Simulation summary

Calculations on Mg2SiO4 in P-3m1 with PBEsol yield a strong-absorption onset (α = 10 μm⁻¹) of 5.909 eV, a R at 589 nm of 7.277 %, an index of refraction at 589 nm of 1.739, an optical extinction coefficient at a wavelength of 589 nm of 0.000, an index of refraction at 193 nm of 2.002 and an optical extinction coefficient at a wavelength of 193 nm of 0.196. In experiments on Mg2SiO4 (olivine), the refractive index is 1.651 (at 589 nm, mean index).

With PET-OMat-S (machine-learned potential), we obtain for SrRh<sub>2</sub>Si<sub>2</sub> in I4/mmm a single-crystal elastic constant C44 of 70.33 GPa, a Γ-point frequency of the computational cell's topmost phonon branch of 342.4 cm⁻¹, a polycrystalline Poisson's ratio ν (Hill average) of 0.193, a polycrystalline longitudinal sound velocity of 5.036 km s⁻¹, a S-wave velocity of the polycrystalline material of 3.107 km s⁻¹ and a Debye temperature derived from elastic moduli of 387.6 K.

Calculations on Gd<sub>4</sub>BiSbN<sub>4</sub> in P4/mmm with PBEsol yield a magnetization M of 2.47 μB per atom.

With HSE06, we obtain for Mg<sub>2</sub>AgAu<sub>3</sub>Hg<sub>10</sub> in Cm a computed band gap of 0.00 eV.

With PET-MAD-S 1.6 (machine-learned potential), we obtain for Nb<sub>3</sub>B<sub>2</sub> in P4/mbm ([110] axis strained uniaxially by +3%) a volume of 13.0 A^3/atom.

With HSE06, we obtain for CaRuPb<sub>2</sub>O<sub>6</sub> in R-3 ([1-100] axis strained uniaxially by +1.5%) a DOS within ~0.2 eV of E<sub>F</sub> of 0.182 states/eV per atom, a spin polarization ratio near the Fermi energy of 99.84 % and a highest spin moment of any atom of 1.539 Bohr magnetons.

Calculations on Hf<sub>3</sub>Zr<sub>2</sub>TiPd<sub>6</sub> in Cmm2 with HSE06 yield a computed band gap of 0.00 eV.

Calculations on MgLuNi<sub>2</sub>P<sub>2</sub> in P-3m1 (fixed MgLaNi<sub>2</sub>P<sub>2</sub> cell) with OFR2 yield a DOS within ~0.2 eV of E<sub>F</sub> of 0.610 states/eV per atom.

With PBE0, we obtain for K2PbBr4 in C2/m a computed smallest valence-to-conduction band gap at the same k-point of 4.574 eV.

Calculations on LiAg<sub>2</sub>PSe<sub>4</sub> in I-4 (fixed LiAg<sub>2</sub>SbSe<sub>4</sub> cell) with HSE06 yield a computed band gap of 1.72 eV.

Calculations on Lu<sub>4</sub>ScIn<sub>5</sub> in P4/mmm with PET-OMat-S (machine-learned potential) (remark: doubtful: it relaxed to a cell whose proportions differ from the given one's by over 8%) yield a volume of 24.7 A^3/atom.

With MS2, we obtain for TaV<sub>2</sub>MoO<sub>6</sub> in R3 a DOS within ~0.2 eV of E<sub>F</sub> of 0.312 states/eV per atom, a spin polarization ratio near the Fermi energy of -48.21 % and a highest spin moment of any atom of 1.826 Bohr magnetons.

With PBEsol, we obtain for FePd<sub>2</sub>Ga in P4/mmm an E<sub>Hill</sub> of 154.5 GPa, a single-crystal elastic constant C11 of 224.1 GPa, a single-crystal elastic constant C12 of 155.1 GPa, a single-crystal elastic constant C13 of 155.9 GPa, a single-crystal elastic constant C33 of 237.9 GPa and a single-crystal elastic constant C44 of 66.96 GPa.

Calculations on Co<sub>2</sub>P in I4/mmm with SevenNet-l3i5 (machine-learned potential) yield a Voigt–Reuss–Hill shear modulus of 68.07 GPa, an E<sub>Hill</sub> of 183.0 GPa, a Γ-point frequency of the computational cell's topmost phonon branch of 401.4 cm⁻¹, a polycrystalline Poisson's ratio ν (Hill average) of 0.344, a polycrystalline longitudinal sound velocity of 6.344 km s⁻¹ and a S-wave velocity of the polycrystalline material of 3.095 km s⁻¹.

With PBEsol, we obtain for ZrVW in Imma ([001] axis strained uniaxially by +2.4%) a computed band gap of 0.00 eV.

Calculations on RuW<sub>3</sub>Ni<sub>2</sub>Cu<sub>2</sub>Al<sub>8</sub> in Fmmm with BEEF-vdW yield a DOS within ~0.4 eV of E<sub>F</sub> of 0.522 states/eV per atom.

With PBEsol, we obtain for MnFe<sub>6</sub> in C2/m (remark: not the ground state; doubtful) a volume of 10.0 A^3/atom.

Calculations on ZrV<sub>3</sub>Rh<sub>12</sub> in Im-3m with PET-MAD-S 1.6 (machine-learned potential) yield a Voigt–Reuss–Hill shear modulus of 132.2 GPa, an E<sub>Hill</sub> of 333.1 GPa, a single-crystal elastic constant C11 of 357.7 GPa, a single-crystal elastic constant C12 of 167.7 GPa, a single-crystal elastic constant C44 of 165.1 GPa and a polycrystalline Poisson's ratio ν (Hill average) of 0.260.

With PBEsol, we obtain for Cu2ZnGeS4 in Ama2 a formation energy from the elements of -0.48 eV atom⁻¹.

Calculations on Mo<sub>2</sub>ZnC in R-3m with r2SCAN yield a DOS within ~0.2 eV of E<sub>F</sub> of 0.681 states/eV per atom and a ⟨v<sub>F</sub>⟩ of 3.912 10⁵ m/s.

Calculations on NaRhSe2 in R-3m with PBEsol yield a ρ of 5.868 g cm⁻³, an average distance from each atom to its closest neighbor of 2.618 Å, an a-axis length of 3.770 Å, a unit cell dimension c of 19.57 Å and an average of the 6 shortest interatomic distances from the Na site of 2.985 Å.

Calculations on Pb<sub>2</sub>ZnWO<sub>6</sub> in I4/m (under 6 GPa pressure) with SevenNet-0 (machine-learned potential) yield a volume of 12.8 A^3/atom.

With PBEsol+SOC, we obtain for hematite (Fe<sub>2</sub>O<sub>3</sub>) a DOS within ~0.2 eV of E<sub>F</sub> of 1.267 states/eV per atom, a highest spin moment of any atom of 3.229 Bohr magnetons and a maximum absolute local orbital moment of 0.074 Bohr magnetons. In experiments on it, the ordered moment is 5 μB (α, corundum, for Fe, approximate, neutron diffraction).

With PBEsol, we obtain for Heusler MnCo<sub>2</sub>Si in Fm-3m (+0.8% biaxial strain parallel to (001)) a magnetization M of 1.25 μB per atom. Measurements on unstrained MnCo2Si (L2_1 Heusler, Fm-3m) find a saturation moment per atom of 1.23 μB.